vdW-DF gives the molybdenum vanadium phosphide MoVP (P-62m) a density of states within about 0.2 eV of the Fermi level of 0.805 states/eV per atom.

rMS-RPBEl predicts that the In-Ni-Cu compound In₂NiCu (P4/mmm) (lattice fixed to that of Mg₂NiCu) has a density of states within about 0.2 eV of the Fermi level of 0.238 states/eV per atom and a mean Fermi velocity of 10.36 10⁵ m/s.

r²SCAN predicts that HfCuSn (P-6m2) has a density of states within about 0.2 eV of the Fermi level of 0.367 states/eV per atom, a Drude plasma energy (mean over directions) of 2.198 eV, a Drude plasma energy (in the basal plane) of 2.115 eV, a Drude plasma energy (along c) of 2.354 eV, a resistivity times mean free path, ρλ (mean over directions) of 33.52 10⁻¹⁶ Ω m² and a resistivity times mean free path, ρλ (in the basal plane) of 36.64 10⁻¹⁶ Ω m².

SOGGA11 gives dizirconium carbide (P-31m) a density of states within about 0.2 eV of the Fermi level of 1.045 states/eV per atom.

GGA-PBEsol predicts that ordered In₂S₀.₅Se₀.₅ (C2/m) (+1% (001) biaxial strain) has a density of states within about 0.2 eV of the Fermi level of 0.315 states/eV per atom, an energy relative to the unstrained cell of 0.546 meV/atom and a mean in-plane stress, positive in tension of 0.296 GPa.

HSE predicts that the Ba-Cu-Zn-Ga compound BaCuZnGa (R3m) has a density of states within about 0.2 eV of the Fermi level of 0.396 states/eV per atom and a mean Fermi velocity of 5.547 10⁵ m/s.

r²SCAN predicts that the Nb-W compound NbW₃ (Immm) has a density of states within about 0.2 eV of the Fermi level of 0.353 states/eV per atom, a mean Fermi velocity of 8.249 10⁵ m/s, a Drude plasma energy (mean over directions) of 6.886 eV and a resistivity times mean free path, ρλ (mean over directions) of 10.05 10⁻¹⁶ Ω m².

optB86b-vdW gives the Co-Pt-Ir-Al compound Co₂Pt₂IrAl (P4mm) a density of states within about 0.2 eV of the Fermi level of 1.118 states/eV per atom, a spin polarisation near the Fermi level of -48.31 % and a largest spin moment on one atom of 1.871 μB.

DFT-LDA gives La₂Y₂PSbBi₂ (P2/m) (-2.4% (100) biaxial strain) a density of states within about 0.2 eV of the Fermi level of 0.176 states/eV per atom, an energy relative to the unstrained cell of 10.34 meV/atom and a mean in-plane stress, positive in tension of -2.388 GPa.

AM05 predicts that Zr4CN (Cmmm) has a density of states within about 0.2 eV of the Fermi level of 0.634 states/eV per atom.

WC gives the Y-Ru-Ga compound YRuGa (P-6m2) a density of states within about 0.2 eV of the Fermi level of 0.684 states/eV per atom and a mean Fermi velocity of 4.566 10⁵ m/s.

PBEsol+SOC gives the lanthanum gold silicide LaAuSi₂ (R-3m) a density of states within about 0.2 eV of the Fermi level of 0.195 states/eV per atom and a mean Fermi velocity of 4.225 10⁵ m/s.

LDA (VWN) predicts that the In-Ni-Sn compound InNiSn (F-43m) has a density of states within about 0.2 eV of the Fermi level of 0.393 states/eV per atom and a mean Fermi velocity of 8.811 10⁵ m/s.

r²SCAN predicts that Zr2MoAu (P4/mmm) (+2.25% shear strain between [100] and [001]) has a density of states within about 0.2 eV of the Fermi level of 0.736 states/eV per atom, a mean Fermi velocity of 4.093 10⁵ m/s, an energy relative to the unstrained cell of 0.717 meV/atom and a shear stress of 0.657 GPa.

DFT-LDA predicts that TiTe₂S (P2₁/m) has a density of states within about 0.2 eV of the Fermi level of 0.278 states/eV per atom.

WC gives the Ti-W-Cu compound Ti₂WCu (P4/mmm) (lattice fixed to that of Ti₂WAl) a density of states within about 0.2 eV of the Fermi level of 0.998 states/eV per atom and a mean Fermi velocity of 3.192 10⁵ m/s.

MGGAC gives molybdenum diarsenide (C2/m) (+1.5% strain applied along the [001] axis) a density of states within about 0.2 eV of the Fermi level of 0.288 states/eV per atom.

r²SCAN predicts that La₂PtNiB₂N₂ (P-4m2) has a density of states within about 0.2 eV of the Fermi level of 0.366 states/eV per atom.

r²SCAN gives ZrAlSb2 (Amm2) a density of states within about 0.2 eV of the Fermi level of 0.271 states/eV per atom, a mean Fermi velocity of 7.022 10⁵ m/s, a Drude plasma energy (mean over directions) of 4.220 eV and a resistivity times mean free path, ρλ (mean over directions) of 23.67 10⁻¹⁶ Ω m².

r²SCAN gives TaMoW3 (I4mm) a density of states within about 0.2 eV of the Fermi level of 0.313 states/eV per atom, a Drude plasma energy (mean over directions) of 5.967 eV, a Drude plasma energy (in the basal plane) of 6.072 eV, a resistivity times mean free path, ρλ (mean over directions) of 12.67 10⁻¹⁶ Ω m², a resistivity times mean free path, ρλ (in the basal plane) of 12.29 10⁻¹⁶ Ω m² and a resistivity times mean free path, ρλ (along c) of 13.51 10⁻¹⁶ Ω m².

r²SCAN gives the Hf-Ta-Zn-Ga compound HfTaZnGa (I-4m2) a density of states within about 0.2 eV of the Fermi level of 0.500 states/eV per atom and a mean Fermi velocity of 5.141 10⁵ m/s.

GGA-PBEsol predicts that Sc6In2O (Fm-3m) has a density of states within about 0.2 eV of the Fermi level of 1.025 states/eV per atom, a shear modulus (Hill average) of 46.55 GPa, a Young's modulus (Hill average) of 117.6 GPa, an elastic constant C11 of 127.1 GPa, an elastic constant C12 of 60.29 GPa and an elastic constant C44 of 58.17 GPa.

HSE gives Y3TiO (Pm-3m) a density of states within about 0.2 eV of the Fermi level of 0.651 states/eV per atom, a spin polarisation near the Fermi level of -35.61 % and a largest spin moment on one atom of 2.007 μB.

GGA-PBEsol gives the Y-Ta-Rh compound YTa₂Rh₃ (P4/mmm) a density of states within about 0.2 eV of the Fermi level of 1.000 states/eV per atom.